| Formula | Symmetry | Functional | Permittivity at 633 nm (ε1) | Permittivity at 633 nm (ε2) |
|---|---|---|---|---|
| Mg3PtZn | Pmmn, #59 | r²SCAN | -18 | 14 |
| SrMgRh | Pnma, #62 | r²SCAN | -2.8 | 16 |
| Y3Te2S2 | C2/m, #12 | r2SCAN+rVV10 | 5.9 | 1.1 |
| Pt7InGe2Bi2 | I4/mmm, #139 | r²SCAN | -2.5 | 24 |
| Ca3LaZn4 | P4/mmm, #123 | r²SCAN | -5.8 | 12 |
| Sr2Ga2Al | C2/m, #12 | r²SCAN | -1.8 | 14 |
| BaNiGa3 | Cmcm | r²SCAN | -7.8 | 13 |
| Sr2ZnPtO6 | R-3, #148 | r²SCAN | 2.1 | 3.0 |
| La2Ir3ZnP4 | P-4m2, #115 | r²SCAN | 3.9 | 11 |
| CoNi6Cu2 | P-6m2, #187 | r²SCAN | -14 | 22 |
| Ti2CuIn | P4/mmm, #123 | r²SCAN | 4.1 | 19 |
| Zr4CuSnC2 | P-6m2, #187 | r²SCAN | 6.7 | 16 |